We ran GGA-PBEsol on the SrPd4Si2 (001) surface in P42/mnm (9.4 Å thick film) (remark: doubtful) and found that its D(E) averaged from about 0.2 eV below to about 0.2 eV above EF is 0.626 states/eV per atom.

When the (110) surface of Hf4MoPd3 in P4/mmm (4.6 Å film) is calculated with HSE12s, the D(E) averaged from about 0.2 eV below to about 0.2 eV above EF is 0.716 states/eV per atom.

We ran LDA on the Sc4IrNi2 (0001) surface in R-3m (14.4 Å thick film) and found that its D(E) averaged from about 0.2 eV below to about 0.2 eV above EF is 0.588 states/eV per atom.

When the (010) surface of ZrGe in Cmcm (20.1 Å film) is calculated with GGA-PBEsol, the D(E) averaged from about 0.2 eV below to about 0.2 eV above EF is 0.519 states/eV per atom.

When a (110) film of ThAu2In (about 12 Å thick, with Pd for the outermost Au) is calculated with GGA-PBEsol, the D(E) averaged from about 0.2 eV below to about 0.2 eV above EF is 0.534 states/eV per atom.

When the BaNi2Si (11-20) surface in R-3m (12.0 Å thick film) is calculated with N12, the D(E) averaged from about 0.2 eV below to about 0.2 eV above EF is 0.670 states/eV per atom.

We ran r2SCAN+SOC on the (100) surface of LaPdGa2Si in Imm2 (12.5 Å film) and found that its D(E) averaged from about 0.2 eV below to about 0.2 eV above EF is 0.368 states/eV per atom.

We ran r2SCAN+D3(BJ)+SOC on the (001) surface of SrBiAs in Cmcm (10.8 Å film) (remark: doubtful) and found that its D(E) averaged from about 0.2 eV below to about 0.2 eV above EF is 0.468 states/eV per atom.

We ran LDA on an ultrathin sheet of NiSe in R-3m (layer count 2) and found that its D(E) averaged from about 0.2 eV below to about 0.2 eV above EF is 0.779 states/eV per atom.

We ran HSE06 on PtNi3 in I4/mmm and found that its D(E) averaged from about 0.2 eV below to about 0.2 eV above EF is 0.402 states/eV per atom, its near-EF spin polarization is -55.03 % and its highest spin magnetic moment among all atomic sites is 1.115 μB.

When Pd7In in I4/mmm is calculated with r²SCAN, the D(E) averaged from about 0.2 eV below to about 0.2 eV above EF is 1.171 states/eV per atom.

When CrCo2 in Cmcm is calculated with HSE12s, the D(E) averaged from about 0.2 eV below to about 0.2 eV above EF is 0.678 states/eV per atom.

When the Zr5S2 (001) surface in C2/c (9.6 Å thick film) is calculated with LDA, the D(E) averaged from about 0.2 eV below to about 0.2 eV above EF is 1.018 states/eV per atom.

When a (10-10)-oriented film of LiYCu2P2 (thickness ≈ 14 Å, Au substituted for the outermost Cu) is calculated with GGA-PBEsol, the D(E) averaged from about 0.2 eV below to about 0.2 eV above EF is 0.165 states/eV per atom.

When the AuAg4In (11-20) surface in P3m1 (8.9 Å thick film) is calculated with GGA-PBEsol (remark: doubtful), the D(E) averaged from about 0.2 eV below to about 0.2 eV above EF is 0.343 states/eV per atom.

We ran HSE06 on the (11-20) surface of ZrTa3Al2C2 in P3m1 (7.8 Å film) and found that its D(E) averaged from about 0.2 eV below to about 0.2 eV above EF is 0.359 states/eV per atom.